{"compound": "Al1 La5", "space_group": "Cmmm", "method": "GGA-PBEsol", "density of electronic states g(E) within roughly 0.2 eV on either side of the Fermi level [states/eV per atom]": 1.226, "G_VRH [GPa]": 18.67, "VRH-averaged elastic modulus E [GPa]": 46.07, "isotropically averaged Drude plasma energy [eV]": 3.502, "direction-averaged ρλ [10⁻¹⁶ Ω m²]": 15.62, "Poisson's ratio from the Hill-averaged bulk and shear moduli": 0.234}